Au-Cu-Zn compound Au$_4$Cu$_5$Zn (C2/m), (010) facet, 7.7 Å thick film; DFT-r2SCAN; vacuum work function 4.71 eV
GeNTa$_3$ (Cmcm), neutral germanium-on-nitrogen antisite defect, 30-site supercell, all Δμ = 0 relative to the elemental phases; mBEEF (remark: doubtful: it includes the strain energy of another functional's geometry); energy of formation 4.45 eV
NbSi3C4 (Pm); DFT-r2SCAN; unit-cell edge length a 5.522 angstrom; lattice constant b 3.123 angstrom; length of lattice vector c 10.48 angstrom
Ti2CrCo (Fm-3m), (110) surface, 4.2 Å film; DFT-r2SCAN (remark: doubtful); net magnetic moment μ 0.74 μB/atom
Ru-Al compound RuAl$_3$ (P4$_2$/mnm), boron on the aluminum site (9-fold site), 1 out of 24; DFT-HSE06 (remark: doubtful: it includes the strain energy of another functional's geometry); substitutional energy 2.51 eV
potassium tetraiodoaurate(III) (P2$_1$/c), neutral hydrogen interstitial, 24-site supercell, all Δμ = 0 relative to the elemental phases; r2SCAN-L (remark: doubtful: it includes the strain energy of another functional's geometry); energy of formation 0.66 eV
magnesium iridium oxide MgIrO$_4$ (P2$_1$/c), neutral magnesium-on-iridium antisite defect, 24-atom host supercell; DFT-r2SCAN; density of states within about 0.4 eV of the Fermi energy 0.621 states/eV per atom
Ca-Pd-Bi compound Ca$_2$Pd$_9$Bi (P4/mmm), platinum on the palladium site (site 1 of 4), 1 out of 18; WC (remark: doubtful: it includes the strain energy of another functional's geometry); substitutional energy 0.26 eV